- LiTl2AlCl6 (Fm-3m, #225): DFT-PBEsol G_VRH 16.37 GPa, E_Hill 41.78 GPa, elastic tensor component C11 49.62 GPa, elastic tensor component C12 21.81 GPa, elastic tensor component C44 18.26 GPa
- MgIn2SnO6 (P-3m1, #164): PET-OMat-S+D3(BJ) (machine-learned potential) G_VRH 28.76 GPa, E_Hill 77.77 GPa, elastic tensor component C11 200.0 GPa, elastic tensor component C12 97.23 GPa, elastic tensor component C13 84.32 GPa, elastic tensor component C33 69.02 GPa
- MgAl2ZrO6 (P-3m1, #164): DFT-PBEsol G_VRH 79.93 GPa, E_Hill 209.1 GPa, elastic tensor component C11 270.2 GPa, elastic tensor component C12 117.2 GPa, elastic tensor component C13 146.1 GPa
- ordered Ga0.2In0.8As0.6P0.4 (R3m, #160): DFT-PBEsol G_VRH 29.66 GPa, E_Hill 76.58 GPa, elastic tensor component C11 104.2 GPa, elastic tensor component C12 41.28 GPa, elastic tensor component C13 35.17 GPa, elastic tensor component C33 118.5 GPa
- In5NP3As (Imm2): SevenNet-l3i5 (machine-learned potential) G_VRH 31.11 GPa, E_Hill 80.40 GPa, Hill-averaged Poisson ratio 0.292, empirically estimated Vickers hardness 4.697 GPa, polycrystalline longitudinal sound velocity 4.538 km/s, polycrystalline shear wave velocity 2.458 km/s
- Al5P3BiSb (R3m): PET-OMat-S (machine-learned potential) G_VRH 31.39 GPa, E_Hill 80.10 GPa, elastic tensor component C11 99.75 GPa, elastic tensor component C12 34.81 GPa, elastic tensor component C13 36.83 GPa, elastic tensor component C33 122.9 GPa
- IrPtNiAl3 (P4mm, #99): MACE-MPA-0 (machine-learned potential) G_VRH 57.29 GPa, E_Hill 157.4 GPa, elastic tensor component C11 259.6 GPa, elastic tensor component C12 169.7 GPa, elastic tensor component C13 196.1 GPa, elastic tensor component C33 224.0 GPa
- Fr2AgSbBr2Cl4 (I4/mmm, #139): PET-MAD-S 1.6 (machine-learned potential) G_VRH 11.40 GPa, E_Hill 30.24 GPa, elastic tensor component C11 44.89 GPa, elastic tensor component C12 22.80 GPa, elastic tensor component C13 16.55 GPa, elastic tensor component C33 60.68 GPa
- La3ScSe4O4 (C2, #5): MACE-MPA-0 (machine-learned potential) G_VRH 30.81 GPa, E_Hill 82.06 GPa, ω_max(Γ) of the simulation cell 478.5 1/cm, Hill-averaged Poisson ratio 0.332, polycrystalline longitudinal sound velocity 4.550 km/s, polycrystalline shear wave velocity 2.283 km/s
- HgZn2Se3 (Imm2, #44): Stillinger-Weber (force field) G_VRH 24.00 GPa, E_Hill 63.50 GPa, Hill-averaged Poisson ratio 0.323, polycrystalline longitudinal sound velocity 3.776 km/s, polycrystalline shear wave velocity 1.932 km/s, elastic-constant Debye temperature TD 222.0 K
- Co3IrSb4TeSe3 (R3, #146): PET-OMat-S (machine-learned potential) G_VRH 66.58 GPa, E_Hill 165.6 GPa, elastic tensor component C11 197.3 GPa, elastic tensor component C12 61.40 GPa, elastic tensor component C13 68.89 GPa, elastic tensor component C33 176.8 GPa
- CaGaN (P4/nmm, #129): PET-OMAD-S (machine-learned potential) G_VRH 47.57 GPa, E_Hill 120.0 GPa, elastic tensor component C11 135.4 GPa, elastic tensor component C12 57.96 GPa, elastic tensor component C13 43.11 GPa, elastic tensor component C33 198.7 GPa
- Al3NPSb (P3m1, #156): PET-MAD-S 1.6 (machine-learned potential) G_VRH 22.85 GPa, E_Hill 62.44 GPa, elastic tensor component C11 88.54 GPa, elastic tensor component C12 65.94 GPa, elastic tensor component C13 57.14 GPa, elastic tensor component C33 189.8 GPa
- CaCrOS (Cmc2_1, #36): SevenNet-l3i5 (machine-learned potential) (remark: doubtful: it relaxed to a cell whose proportions differ from the given one's by over 8%) G_VRH 14.73 GPa, E_Hill 39.95 GPa, Hill-averaged Poisson ratio 0.356, polycrystalline longitudinal sound velocity 4.669 km/s, polycrystalline shear wave velocity 2.207 km/s, elastic-constant Debye temperature TD 276.0 K
- InAl5N6 (P31m, #157): DFT-r2SCAN G_VRH 117.6 GPa, E_Hill 294.9 GPa, elastic tensor component C11 371.0 GPa, elastic tensor component C12 132.2 GPa, elastic tensor component C13 104.2 GPa
- InGaBP3 (Imm2, #44): DFT-PBEsol G_VRH 52.33 GPa, E_Hill 132.6 GPa, Hill-averaged Poisson ratio 0.267, empirically estimated Vickers hardness 7.902 GPa, polycrystalline longitudinal sound velocity 6.168 km/s